Calculated properties

- RbScSnTe3 in #11: r²SCAN+rVV10 average volume of rubidium atoms by Bader partitioning 29.8 Å^3, average volume of scandium atoms by Bader partitioning 12.0 Å^3, average volume of tin atoms by Bader partitioning 26.9 Å^3, average volume of tellurium atoms by Bader partitioning 46.9 Å^3
- YMgAg4Al2 in #166: r2SCAN meta-GGA average volume of yttrium atoms by Bader partitioning 15.9 Å^3, average volume of magnesium atoms by Bader partitioning 5.7 Å^3, average volume of silver atoms by Bader partitioning 24.7 Å^3, average volume of aluminum atoms by Bader partitioning 14.3 Å^3
- TiMnGa4 in #123: r2SCAN meta-GGA average volume of titanium atoms by Bader partitioning 10.6 Å^3, average volume of manganese atoms by Bader partitioning 13.2 Å^3, average volume of gallium atoms by Bader partitioning 20.0 Å^3
- ZrCo6Si4 in P-6m2: r2SCAN meta-GGA average volume of zirconium atoms by Bader partitioning 13.1 Å^3, average volume of cobalt atoms by Bader partitioning 11.8 Å^3, average volume of silicon atoms by Bader partitioning 11.3 Å^3